Crystal & Space group & Method & log-log slope of magnetic moment versus volume & Bulk modulus [GPa] \\
\hline
Al$_{3}$Mn & Pnma, #62 & r²SCAN & 1.12 & 86.5 \\